DFT results

crystal & space group & case & theory & remark & result \\
\hline
Ta$_{3}$B$_{2}$ & P4/mbm, no. 127 & conduction electrons & r2SCAN with spin–orbit coupling & The undoped crystal's own electrons and holes change the coefficient by 10 μV/K or more up to 10²¹ per cm³ at 300 K, up to 10²¹ at 600 K and up to 10²¹ at 900 K, and the second set's often at heavier doping and lower temperature too. Those values, of which some even have their sign reversed, hang on the overlap, and on giving electrons and holes the same relaxation time. r2SCAN can close a real gap & Seebeck coefficient at 300 K (doping 1e+18 per cm³) 5 μV/K; Seebeck coefficient at 300 K (doping 1e+19 per cm³) 5 μV/K; Seebeck coefficient at 300 K (doping 1e+20 per cm³) 5 μV/K; Seebeck coefficient at 300 K (doping 1e+21 per cm³) 6 μV/K \\
AlSrGeF & P4/nmm, no. 129 & mobile holes (h⁺) & r2SCAN with spin–orbit coupling & The undoped crystal's own electrons and holes change the coefficient by 10 μV/K or more up to 10²⁰ per cm³ at 300 K, up to 10²⁰ at 600 K and up to 10²¹ at 900 K, and the second set's often at heavier doping and lower temperature too. Those values hang on the overlap, and on giving electrons and holes the same relaxation time. r2SCAN can close a real gap. HSE06 gives these bands no gap & Seebeck coefficient at 300 K (doping 1e+18 per cm³) 43 μV/K; Seebeck coefficient at 300 K (doping 1e+19 per cm³) 47 μV/K; Seebeck coefficient at 300 K (doping 1e+20 per cm³) 77 μV/K; Seebeck coefficient at 300 K (doping 1e+21 per cm³) 40 μV/K \\
WMg$_{3}$O$_{6}$ & R-3, no. 148 & at 300 K & r2SCAN & - & frequency below which heat is carried (50%) 61 cm-1; frequency below which heat is carried (90%) 251 cm-1 \\
Cu2Mg(PO4)2 & P1 & - & r2SCAN & - & volume 10.9 Å³ per atom \\